regular C-C bond with 2 added H atoms near the SiO$_{2}$/4H-SiC polar-face interface, model 4, distance from interface 1 1.1 Å, within 4H-SiC, (0001) Si-face in contact with SiO$_{2}$
functional: HSE06
remark: one site in one model; a metastable level; this method missed its lab check
-1/-2 CTL referenced to the 4H-SiC VBM: 2.58 eV